Simulation summary

We ran LDA on cubic SrCaFeTaO6 in #216 and found that its magnetic moment is 0.42 μB/atom.
We ran PBE on orthorhombic TiMo2Co2Si3 in #63 (at 6 GPa) and found that its density of states within about 0.4 eV of the Fermi level is 0.501 states/eV per atom.